{"formula": "triclinic yttrium platinum iodide (Y6PtI10)", "sg": "P-1", "xc": "r²SCAN+rVV10 with independent particles and HSE06's gap, where absorption reaches 1 per μm", "remark": "by direct transitions alone, 0.14 eV above the indirect gap", "photon energy at α = 1 × 10⁴ cm⁻¹ [eV]": 1.24}